Simulation summary

## m-hafnium dioxide, nearest-neighbor V_{O}–Ba_{Hf} pair, O site, CN = 3 (Hf), d_avg = 2.08 Å, M = 0 μB (q = -2), 1 μB (q = -3)
r2SCAN results
remark: a lower electronic state was found; one charge would lose its carrier to a band; such energies were too low in their lab check
vertical electron photoionization energy of the defect in charge state -3: 0.61 eV

## diamond cubic elemental silicon in Fd-3m, nearest-neighbor Se_{Si}–Au_{Si} pair, spin magnetic moments of 1 and 0 μB in charge states 0 and -1, respectively
DD-r2SCAN results
remark: such values missed their lab check
vertical electron photoionization energy of the defect in charge state -1: 0.32 eV
vertical emission energy for radiative hole capture at charge state -1: 0.83 eV
E_opt (vertical), hole photoionization to the valence band from charge 0: 1.10 eV

## zinc-blende gallium monoarsenide in F-43m, Ta_{i}, spin magnetic moments of 2 and 1 μB in charge states +1 and 0, respectively
HISS results
remark: such values missed their lab check
vertical electron photoionization energy of the defect in charge state 0: 0.39 eV
vertical emission energy for radiative hole capture at charge state 0: 1.32 eV

## B4 zinc monoxide, Au_{Zn}, spin magnetic moments of 0 and 1 μB in charge states +1 and 0, respectively
DD-r2SCAN results
remark: a lower electronic state was found; such values missed their lab check
vertical electron photoionization energy of the defect in charge state 0: 3.24 eV
vertical emission energy for radiative hole capture at charge state 0: 0.11 eV
E_opt (vertical), hole photoionization to the valence band from charge +1: 3.35 eV

## beta-trisilicon tetranitride, nearest-neighbor P_{Si}–Ge_{Si} pair, spin magnetic moments of 1 and 0 μB in charge states -2 and -3, respectively
HSE06 results
remark: it has rearranged away from the named sites; one charge is never the lowest (negative U); the pair isn't bound at some charges; such energies were too low in their lab check
vertical electron photoionization energy of the defect in charge state -3: 2.47 eV
vertical emission energy for radiative hole capture at charge state -3: 3.30 eV

## C-type yttrium(III) oxide, Zr_{Y}, yttrium site having 6 oxygen neighbours, mean distance 2.28 Å, excess of spin-up over spin-down worth 1 μB at charge 0 and 0 μB at charge -1, charge 0 relaxed to a metastable form
DD-r2SCAN results
remark: such values missed their lab check
vertical electron photoionization energy of the defect in charge state -1: 1.93 eV

## monoclinic ZrO2 in P21/c, N on O's site, on the O site with 3 Zr neighbours at a mean 2.09 Å, net spin 0 μB at charge +5 and 1 μB at charge +4
DD-r2SCAN results
remark: it has rearranged away from the named sites; the host also self-traps holes; such values missed their lab check
E_opt (vertical), hole photoionization to the valence band from charge +5: 2.51 eV

## anatase titanium(IV) oxide in I4_1/amd, N_{O}, N↑ − N↓ equivalent to 2 μB at q = +3 and 1 μB at q = +2, higher-lying local minimum at q = +3
r2SCAN results
remark: one charge is never the lowest (negative U); a lower electronic state was found; the host also self-traps holes; such energies were too low in their lab check
E_opt (vertical), hole photoionization to the valence band from charge +3: 1.99 eV

## HfZrO4 in Pc, Si on Hf's site, net spin 1 μB at charge +1 and 0 μB at charge 0
r2SCAN results
remark: it has rearranged away from the named sites; the host also self-traps holes; such energies were too low in their lab check
E_opt (vertical), hole photoionization to the valence band from charge +1: 1.77 eV

## α-aluminium oxide, Pt_{Al}, spin magnetic moments of 1 and 0 μB in charge states -4 and -5, respectively
r2SCAN results
remark: it has rearranged away from the named sites; one charge is never the lowest (negative U); the same atoms are lower as another defect; an unsure charge correction; such energies were too low in their lab check
vertical electron photoionization energy of the defect in charge state -5: 3.06 eV
vertical emission energy for radiative hole capture at charge state -5: 4.09 eV

## beta-gallia, Ta_{Ga}, Ga site, CN = 6 (O), d_avg = 2.00 Å, M = 0 μB (q = +2), 1 μB (q = +1)
HSE06 results
remark: such energies were too low in their lab check
vertical electron photoionization energy of the defect in charge state +1: 1.42 eV

## 4H-carborundum in P6_3mc, nearest-neighbor F_{i}–Al_{Si} pair, Si(h) site, total magnetization 0 μ_B (q = 0) and 1 μ_B (q = -1), metastable structure at q = 0
HISS results
remark: one charge is never the lowest (negative U); such values missed their lab check
vertical electron photoionization energy of the defect in charge state -1: 3.65 eV

## monoclinic InGaZnO4 (indium gallium zinc oxide) in P2/m, nearest-neighbor O_{i}–Hf_{In} pair, cation-ordered model, 6-fold O-coordinated In site, mean neighbour distance 2.19 Å, spin moment 0 μB at charge +1 and 1 μB at charge 0, higher-energy local minimum at charge +1
DD-r2SCAN results
remark: a lower electronic state was found; one charge is never the lowest (negative U); such values missed their lab check
vertical electron photoionization energy of the defect in charge state 0: 3.95 eV
vertical emission energy for radiative hole capture at charge state 0: 0.13 eV

## Si2N2O in Cmc21, P on Si's site, net spin 0 μB at charge +1 and 1 μB at charge 0
HSE06 results
remark: one charge is never the lowest (negative U); such energies were too low in their lab check
vertical electron photoionization energy of the defect in charge state 0: 4.05 eV
vertical emission energy for radiative hole capture at charge state 0: 2.55 eV

## alpha-quartz SiO2 in P3221, P on Si's site next to interstitial H, net spin 1 μB at charge -1 and 0 μB at charge -2, in a metastable form at charge -2
DD-r2SCAN results
remark: one charge is never the lowest (negative U); a lower electronic state was found; the pair isn't bound at some charges; such values missed their lab check
vertical electron photoionization energy of the defect in charge state -2: 3.90 eV
vertical emission energy for radiative hole capture at charge state -2: 6.68 eV

## c-indium sesquioxide, nearest-neighbor V_{O}–Ti_{In} pair, indium site having 6 oxygen neighbours, mean distance 2.19 Å, excess of spin-up over spin-down worth 1 μB at charge +2 and 0 μB at charge +1, charge +1 relaxed to a metastable form
HSE06 results
remark: a lower state was found; one charge is never the lowest (negative U); the pair isn't bound at some charges; such energies were too low in their lab check
vertical electron photoionization energy of the defect in charge state +1: 0.63 eV

## rutile germanium oxide, V_{O}, spin magnetic moments of 0 and 1 μB in charge states +2 and +1, respectively
r2SCAN results
remark: one charge is never the lowest (negative U); such energies were too low in their lab check
vertical electron photoionization energy of the defect in charge state +1: 2.06 eV
vertical emission energy for radiative hole capture at charge state +1: 0.45 eV

## wurtzite aluminium nitride in P6_3mc, C_{Al}, spin magnetic moments of 1 and 0 μB in charge states 0 and -1, respectively
r2SCAN results
remark: such energies were too low in their lab check
vertical electron photoionization energy of the defect in charge state -1: 3.13 eV
vertical emission energy for radiative hole capture at charge state -1: 1.77 eV

## CaF2 in Fm-3m, La on Ca's site, net spin 1 μB at charge 0 and 0 μB at charge -1, in a metastable form at charge 0
HISS results
remark: a lower electronic state was found; such values missed their lab check
vertical electron photoionization energy of the defect in charge state -1: 2.48 eV
vertical emission energy for radiative hole capture at charge state -1: 8.12 eV

## rock-salt magnesium monoxide, Hf_{Mg}, spin magnetic moments of 1 and 2 μB in charge states +1 and 0, respectively
r2SCAN results
remark: such energies were too low in their lab check
vertical electron photoionization energy of the defect in charge state 0: 1.38 eV
vertical emission energy for radiative hole capture at charge state 0: 4.31 eV